Calculated properties

Q: What does PET-MAD-S 1.6 (machine-learned potential) give for ScO₂ [P1̄]?
A: The volume is 11.0 Å³ per atom.

Q: What does PET-OMAD-S (machine-learned potential) give for CaTlInBrCl₃ [Cm]?
A: The volume is 30.7 Å³ per atom.

Task: estimate the PBEsol result for Hf₂S [P6₃/mmc] (+2.4% uniaxial strain along [11-20]).
Answer: volume 19.0 Å³ per atom

Q: What does r2SCAN give for Al2S2Se [I41md]?
A: The volume is 24.6 Å³ per atom.

Q: What does PET-OMat-S (machine-learned potential) give for Mg₂ZrN₂ [P3̄m1]?
A: The volume is 13.9 Å³ per atom.

Task: estimate the r2SCAN result for TiTa₂NbC₄ [P4/mmm].
Answer: volume 10.9 Å³ per atom

Task: estimate the PBEsol result for NaTlS₃ [Cm].
Answer: volume 24.7 Å³ per atom

Task: estimate the WC result for CuIn₂PSe₂ [I4̄m2] (at 2 GPa).
Answer: volume 24.4 Å³ per atom

Task: estimate the LDA result for Ta₂W₂Ir [I4/mmm].
Answer: volume 16.0 Å³ per atom

Task: estimate the LDA result for Y2RuP [Amm2].
Answer: volume 19.7 Å³ per atom

Q: What does HSE06 give for Zr₂TaSn [Cmcm]?
A: The volume is 20.9 Å³ per atom.

Q: What does HISS give for Ga2SbSe [C2/m]?
A: The volume is 21.8 Å³ per atom.